CaZnP (No. 12)
functional: DFT-PBEsol
lowest Γ-point phonon frequency excluding acoustic modes (imaginary reported as negative): 124.5 1/cm

TiMoN (No. 129)
functional: PET-MAD-S 1.6 (machine-learned potential)
lowest Γ-point phonon frequency excluding acoustic modes (imaginary reported as negative): 151.1 1/cm

Zr6FeCo5 (No. 65)
functional: DFT-PBEsol
lowest Γ-point phonon frequency excluding acoustic modes (imaginary reported as negative): 91.54 1/cm

La2AsBi (No. 166)
functional: PET-OMat-S (machine-learned potential)
lowest Γ-point phonon frequency excluding acoustic modes (imaginary reported as negative): 83.93 1/cm

Ta3C2 (No. 167)
functional: DFT-PBEsol
lowest Γ-point phonon frequency excluding acoustic modes (imaginary reported as negative): 121.7 1/cm

Pt8Te (No. 139)
functional: PET-OMat-S (machine-learned potential)
lowest Γ-point phonon frequency excluding acoustic modes (imaginary reported as negative): 31.41 1/cm

Mo2SiGe3 (No. 8)
functional: MACE-MPA-0 (machine-learned potential)
lowest Γ-point phonon frequency excluding acoustic modes (imaginary reported as negative): 138.8 1/cm

Ir2B3 (No. 194)
functional: DFT-PBEsol
lowest Γ-point phonon frequency excluding acoustic modes (imaginary reported as negative): 76.40 1/cm

SrLaIr2Ga2 (No. 164)
functional: DFT-PBEsol
lowest Γ-point phonon frequency excluding acoustic modes (imaginary reported as negative): 56.89 1/cm

CaScAu4 (P4/mmm)
functional: DFT-PBEsol
lowest Γ-point phonon frequency excluding acoustic modes (imaginary reported as negative): 59.72 1/cm

Mg2PtPd3 (No. 65)
functional: PET-OMAD-S (machine-learned potential)
lowest Γ-point phonon frequency excluding acoustic modes (imaginary reported as negative): 103.0 1/cm

SrW2O6 (C2/m)
functional: DFT-PBEsol
lowest Γ-point phonon frequency excluding acoustic modes (imaginary reported as negative): 110.8 1/cm

VNi2Ge (P21/m)
functional: DFT-PBEsol
lowest Γ-point phonon frequency excluding acoustic modes (imaginary reported as negative): 67.26 1/cm

TiNbGe (No. 189)
functional: DFT-PBEsol
lowest Γ-point phonon frequency excluding acoustic modes (imaginary reported as negative): 122.2 1/cm

Y2CI2 (No. 166)
functional: PET-OMAD-S+D3(BJ) (machine-learned potential)
lowest Γ-point phonon frequency excluding acoustic modes (imaginary reported as negative): 62.01 1/cm

CoAuIn (No. 156)
functional: MACE-MPA-0 (machine-learned potential)
lowest Γ-point phonon frequency excluding acoustic modes (imaginary reported as negative): 64.08 1/cm